DFT results

hydroxylated (101) surface of α-cristobalite SiO2, 4.9 OH nm⁻², all single silanols, reaction O-SiH3* + H2O2 → O-SiH2(OH)* + H2O (oxidant's insertion; following O-H* + SiH3(NiPr2) → O-SiH3* + HNiPr2; the grafted Si is bonded to one O of the surface), slab model with a 1.63 nm² lateral cell by transition-state theory on r2SCAN+rVV10 (remark: not checked against measurements) → log10 k_ads→TS (k in s⁻¹) at 300 °C 6.2, log10 k_ads→TS (k in s⁻¹) at 400 °C 7.0
single Ca atom inserted into an amorphous SiCN:H network with 21 at.% H, averaged over cells with only the lowest-energy site of each counted by HSE06 on r2SCAN geometries (remark: not checked against measurements; the glass is a bond-switching model; the guest binds to a flaw of the glass in some cells; a charge between them is left out, as it didn't stay on the guest) → E(2+/0) - E_VBM 1.30 eV
cubic WN (Pm-3m), point defect Mg_{W} by RPBE on r2SCAN geometries (remark: not checked against measurements) → heat of solution of magnesium (references: bulk Mg and bulk W) 1.16 eV
gas-phase abstraction Sc(Me-amd)3 + OH → Sc(CH3NC(CH2)NCH3)(Me-amd)2 + H2O, Me-amd: N,N'-dimethylacetamidinate by ωB97M-V//ωB97X-D3(BJ) → Eckart transmission coefficient for the highest-energy transition state at 100 °C 1, Eckart transmission coefficient for the highest-energy transition state at 200 °C 1, Eckart transmission coefficient for the highest-energy transition state at 300 °C 1, Eckart transmission coefficient for the highest-energy transition state at 400 °C 1
AlP:Se (F-43m, N_Se = 3.8×10²⁰ cm⁻³, 1.56% of P sites), without spin-orbit coupling, periodic arrangement of neutral dopant atoms, undoped bulk r2SCAN cell dimensions by LAK on r2SCAN geometries (remark: not checked against measurements) → electron–dopant scattering potential (rms matrix element × cell volume) for states 1.15 Å⁻¹ apart and 0.00 eV from the band edge 89 eV Å³
amorphous gallium-zinc oxide (1:5 Ga:Zn), Zn atom (bonded to 4 O; 3.72 Å from the defect) at an O vacancy holding two H (charge 0; as two H on metals; the missing O was bonded to 4 Zn; nearest metals Zn at 1.6 Å, Zn at 2.1 Å, Zn at 2.1 Å, Zn at 2.7 Å and Zn at 3.5 Å) by LAK on r2SCAN geometries (remark: such values missed their lab check; a learned potential made the glass; includes a lasting rearrangement of the glass) → ⁶⁷Zn quadrupolar coupling constant C_Q 30.1 MHz
second transition state in the aqueous oxidation of the Si-C bond of Si(OH)2F-CH3 (a cluster model of a low-k organosilicate) by H2SO5, 3 further explicit waters, etchant at 1 mol/L, its parts already together, multistep oxidation; at this point: C-O forms, Si-C breaks, O-O breaks and H transfer by B3LYP-D4/C-PCM → d(Si–C) for the bond to the leaving group 1.975 Å, imag. freq. (abs. value) 560 cm^-1
amorphous indium-gallium oxide (1:5 In:Ga), nearest metal to an H on metal at an O vacancy holding two H (charge 0) by r2SCAN meta-GGA (remark: such values missed their lab check; a learned potential made the glass; some sites include a lasting rearrangement of the glass) → arithmetic mean of the unsigned ⁷¹Ga quadrupole couplings C_Q (eQV_zz/h) at 16 such gallium sites 22.1 MHz, lowest gallium-71 quadrupolar coupling magnitude C_Q across 16 sites where the atom is gallium 10.5 MHz, upper end of the range of unsigned ⁷¹Ga quadrupole couplings C_Q at 16 such gallium sites 34.2 MHz, site-to-site variation (1σ) in the magnitude of the ⁷¹Ga nuclear quadrupole coupling constant C_Q among 16 gallium sites 7.4 MHz, mean magnitude of the ⁷¹Ga quadrupole coupling constant C_Q over the 5 sites bonded to 3 O and 1 H 23.6 MHz, mean magnitude of the ⁷¹Ga quadrupole coupling constant C_Q over the 10 sites bonded to 4 O and 1 H 20.5 MHz
amorphous gallium-zinc oxide (5:1 Ga:Zn), O atom (bonded to 3 Ga at 1.80 to 2.12 Å), quenched sample no. 7, free of defects by LAK on r2SCAN geometries (remark: such values missed their lab check; a learned potential made the glass) → nuclear quadrupole coupling constant C_Q of ¹⁷O 4.36 MHz
single Nb atom adsorbed on a suspended 2H-WS2 monolayer by HSE06 hybrid DFT (remark: the same atoms are lower as another defect; such sites, shapes and spins missed their lab check) → N_↑ − N_↓ (q = -1) 4 μ_B, shortest Nb–S interatomic distance at charge -1 2.29 Å, height of the Nb atom above the outermost atomic plane (q = -1) 1.31 Å, Bader charge on Nb (q = -1) 0.97 e
surface reaction CH3CH2OH_ads → CH3CHOH_ads + H_ads on Ir(111) with 2.9 × 10¹⁴ cm⁻² of preadsorbed CH2CHCH2, slab area 1.03 × 10⁻¹⁴ cm² per cell by harmonic transition-state theory on optB88-vdW//rev-vdW-DF2 (remark: the same calculation in rev-vdW-DF2 missed its lab check on clean surfaces' barriers) → log10 of the rate constant of the forward reaction in s⁻¹ at 200 °C 2.5, log10 of the rate constant of the forward reaction in s⁻¹ at 300 °C 4.1, log10 of the rate constant of the forward reaction in s⁻¹ at 400 °C 5.3, base-10 logarithm of the per-site reverse rate constant in s⁻¹ at 300 °C and unit coverages 4.4
alpha-Al2O3, Hf_{Al}-V_{Al}, charge 0, spin 1, about C1 symmetry, nucleus: O with 3 Al at 1.88 to 1.95 Å, with the most spin by DD-PBE0 on HSE06 geometries → ¹⁷O A_iso -28.0 MHz, electron–nuclear dipolar coupling constant T for ¹⁷O (A∥ = A_iso + 2T) -63.8 MHz, electric quadrupole interaction constant eQV_zz/h of O-17 -13.9 MHz, integrated spin magnetization in the atom's Voronoi volume 0.827 electrons